Simulation summary

- HfC [Fm-3m], dissolved Cr, rich limits set by the pure elements or spontaneous vacancies, ignoring other compounds: r²SCAN (remark: this method missed its lab check; this route is in doubt) equilibrium activation energy of diffusion by Hf vacancies, from its most stable site (Hf-rich) 12.39 eV, equilibrium activation energy of diffusion by Hf vacancies, from its most stable site (C-rich) 10.95 eV